Mg₄SbAsN in Cmcm, #63
functional: r2SCAN+D4
remark: doubtful: it includes the strain energy of another functional's geometry
energy of mixing from Mg4Sb2N and Mg4As2N in the I4/mmm structure: 19.60 meV/atom